{"compound": "B20 NiSi", "space_group": "P2_13", "system": "interstitial Co", "method": "r²SCAN", "remark": "with one Ni atom pushed out of its site, with the framework broken", "Co binding energy (one added atom) [eV]": -1.63}
{"compound": "triclinic Zr15N16", "space_group": "P-1", "system": "interstitial Co", "method": "r²SCAN", "Co binding energy (one added atom) [eV]": -0.88, "change in cell volume induced by one extra cobalt atom [Å³]": -0.4, "change in total cell magnetisation on addition of one cobalt atom [μB]": 2.29}
{"compound": "ferroelectric orthorhombic HfO2", "system": "interstitial Co", "method": "r²SCAN", "Co binding energy (one added atom) [eV]": -4.22, "change in cell volume induced by one extra cobalt atom [Å³]": 8.5, "change in total cell magnetisation on addition of one cobalt atom [μB]": 1}
{"compound": "rhombohedral NiSi64", "space_group": "R-3m", "system": "interstitial Co", "method": "r²SCAN", "Co binding energy (one added atom) [eV]": -1.27, "change in cell volume induced by one extra cobalt atom [Å³]": -1.6, "change in total cell magnetisation on addition of one cobalt atom [μB]": 1}